TaTiSe4 (P-6m2), neutral Ti-on-Ta antisite, 24-atom cell, from the pure elements
functional: DFT (r2SCAN)
remark: doubtful: it includes the strain energy of another functional's geometry
defect formation energy: -0.68 eV

ScSi2TaO8 (I-4m2), neutral V_O defect (site 2 of 2), 36-atom cell, μi = μi(pure element)
functional: DFT (LDA)
remark: doubtful: it includes the strain energy of another functional's geometry
defect formation energy: 5.94 eV

Si4Ge3Sn (Pm), neutral Si_i defect, (100) biaxial strain ε = +0.75% (indexed on the ordered crystal's axes), 32 atoms per cell, elemental reference states
functional: DFT-PBE
defect formation energy: 2.88 eV

Ge2Si (P-1), neutral V_Ge defect (site 2 of 4), supercell of 24 atoms, under germanium-rich conditions
functional: rSCAN
remark: doubtful: it includes the strain energy of another functional's geometry
defect formation energy: 2.79 eV

GeC (P3m1), neutral Ge vacancy (site 3 of 5), 30-atom cell, C-rich
functional: DFT-PBEsol
defect formation energy: 7.71 eV

indium gallium zinc oxide (InGaZnO4) (R3m), neutral V_Zn defect, 28-atom cell, μi = μi(pure element)
functional: DFT-PBEsol
defect formation energy: 6.06 eV

Al3InP4 (I-42m), neutral In_Al defect (site 2 of 2), 32-atom cell, μi = μi(pure element)
functional: MACE-MPA-0 (machine-learned potential)
defect formation energy: 0.96 eV

ZrHf4N5 (R-3m), neutral C_i defect, 30-atom cell, μi = μi(pure element)
functional: MACE-MPA-0 (machine-learned potential)
defect formation energy: 3.95 eV

IrTiO4 (Cmmm), neutral V_O defect (next to 2 Ir and 1 Ti), 24-atom cell, μi = μi(pure element)
functional: revPBE
remark: doubtful: it includes the strain energy of another functional's geometry
defect formation energy: 3.27 eV

Al2NP (R3m), neutral Li_i defect, (0001) biaxial strain ε = +0.75% (indexed on the ordered crystal's axes), 28 atoms per cell, elemental reference states
functional: DFT-PBE
defect formation energy: -0.10 eV

In7As6Sb (I-4m2), neutral V_In defect (site 4 of 4), 28-atom cell, μi = μi(pure element)
functional: DFT-PBEsol
defect formation energy: 2.29 eV

Pb4Se3Te (R-3m), neutral Se-on-Te antisite, 32-atom cell, from the pure elements
functional: DFT (r2SCAN)
remark: doubtful: it includes the strain energy of another functional's geometry
defect formation energy: -0.42 eV